[r²SCAN] thortveitite-type YDS, +3% axial strain in the [001] direction: reciprocal of the direction-averaged inverse hole effective mass = 2.906 m_0, strain energy = 4.345 meV atom⁻¹, uniaxial tensile stress (negative in compression) = 3.838 GPa
[GGA-PBEsol] Zr2VCN2 [P-3m1] (remark: doubtful): D(E) averaged from about 0.2 eV below to about 0.2 eV above EF = 0.458 states/eV per atom
[PET-OMAD-S (machine-learned potential)] WNbRh3Al7 [P312]: bulk modulus B = 153 GPa
[PBE+D3(BJ)] PbSiN2 [P3m1]: E_f = -0.16 eV atom⁻¹